Formula & Symmetry & System & Theory & Remark & Result \\
\hline
Fe3 Ni1 & P4/mmm & - & WC & doubtful & average band velocity magnitude at E_F 2.204 10⁵ m/s \\
L12 Pt3Ag & Pm-3m & - & LDA & - & average band velocity magnitude at E_F 4.191 10⁵ m/s \\
Au1 Bi1 & P6_3/mmc & - & WC & doubtful & average band velocity magnitude at E_F 9.752 10⁵ m/s \\
chromous sulfide (CrS) & P6_3/mmc & - & vdW-DF2 & not the ground state; doubtful & average band velocity magnitude at E_F 3.241 10⁵ m/s \\
Au3 Cu1 & Pm-3m & - & r2SCAN & - & average band velocity magnitude at E_F 8.970 10⁵ m/s \\
LuBi & Pm-3m & - & r2SCAN & doubtful & average band velocity magnitude at E_F 4.929 10⁵ m/s \\
Ag2 Co1 Cu1 & P4/mmm & with the lattice vectors of CoPt2Cu & PBEsol & doubtful & average band velocity magnitude at E_F 2.887 10⁵ m/s \\
Mo1 Ru2 Ti1 & P4/mmm & under biaxial strain of +1.6% in the (100) plane & r2SCAN & - & average band velocity magnitude at E_F 4.484 10⁵ m/s; energy relative to the unstrained structure 10.21 meV/atom; average in-plane stress (σ_xx + σ_yy)/2 (tensile > 0) 7.282 GPa \\
AsS & P63/mmc & at 4.5 GPa & rev-vdW-DF2 & doubtful & average band velocity magnitude at E_F 8.999 10⁵ m/s \\
LiNbPt2 & P4/mmm & - & r2SCAN & doubtful & average band velocity magnitude at E_F 5.824 10⁵ m/s \\
Mo1 N2 Zr1 & P-6m2 & - & PBEsol+SOC & doubtful & average band velocity magnitude at E_F 2.561 10⁵ m/s \\
Pd2 Si1 & I4/mmm & applied [100]–[001] shear of +1.12% & LDA & doubtful & average band velocity magnitude at E_F 7.654 10⁵ m/s \\
Au2CuP & P4/mmm & - & MS0 & doubtful & average band velocity magnitude at E_F 7.475 10⁵ m/s \\
L12 FePd3 & Pm-3m & at 7.5 GPa & LDA & doubtful & average band velocity magnitude at E_F 2.486 10⁵ m/s \\
Sn1 Ti3 & Pm-3m & - & PBEsol & doubtful & average band velocity magnitude at E_F 2.012 10⁵ m/s \\
Au3 Mo1 & R-3m & - & r2SCAN & - & average band velocity magnitude at E_F 5.440 10⁵ m/s; Voigt–Reuss–Hill shear modulus 23.11 GPa; VRH Young's modulus 66.47 GPa; C11 223.3 GPa; C12 197.5 GPa; C13 132.3 GPa \\